Simulation summary

ordered In$_{0.75}$Ga$_{0.25}$Se (Pm), two-dimensional structure, 2L by revPBE+D3(BJ) (remark: doubtful) → ionization energy 5.68 eV
Se2 Sn1 Zn1 (R3m), two-dimensional structure, 3L by PBE+D3(BJ) (remark: doubtful) → vacuum work function 3.99 eV
Sn$_{3}$N$_{4}$ (tin(IV) nitride) (I4$_{1}$/amd), $\mathrm{In_{Sn}}$ center (6-fold site), 1 out of 12 by PBEsol (remark: doubtful: the moment doesn't fit the electron count, so bands are partly filled on this k-mesh) → calculated electronic gap between occupied and empty levels 0.000 eV
ordered SnS$_{1.5}$Se$_{0.5}$ (Ima2), $\mathrm{Sb_{Sn}}$ center (next to 5 S and 1 Se), 1 out of 8 by PBE → substitutional energy 0.84 eV
Co1 Fe2 Mn2(010) (Cm), 4.8 Å thick film by PBEsol (remark: doubtful) → mean nearest-neighbour (NN) spacing 2.354 Å, slab thickness between the outermost nuclei 3.682 Å, minimum distance between any two atoms 2.323 Å
vaesite (nickel disulfide), $\mathrm{Se_{S}}$ center, 12.5% Se-doped by PBEsol → lattice parameter a 5.566 Å, mean dopant–neighbour distance over the 4 closest atoms 2.351 Å, relative variation of the volume per atom 2.472 %
Ag1 Fe1 Mo2 O8 (P2), neutral $\mathrm{V_{O}}$ center (site 1 of 4), simulation box of 24 atoms by PBE (remark: not the ground state) → calculated largest energy gap near the Fermi level 0.618 eV, calculated electronic gap between occupied and empty levels 0.172 eV
ordered Sc$_{0.75}$Al$_{0.25}$N(11-20) (R-3m), 6.2 Å thick film by rev-vdW-DF2 → conduction band minimum below the vacuum level 2.79 eV
Ta1 W2(10-10) (P-3m1), 3.9 Å thick film by PBE → vacuum work function 4.36 eV
B2 Co1 Ni1 (Pmc2$_{1}$) by PET-OMat-S (machine-learned potential) → atomic volume 7.9 Å3/atom
ordered CdSe$_{0.4}$Te$_{0.6}$(010) (Cm), 4.6 Å thick film by LDA → conduction band minimum below the vacuum level 3.80 eV
ordered Si$_{0.5}$Ge$_{0.375}$Sn$_{0.125}$ (Pm) by GFN1-xTB (tight binding) → atomic volume 23.9 Å3/atom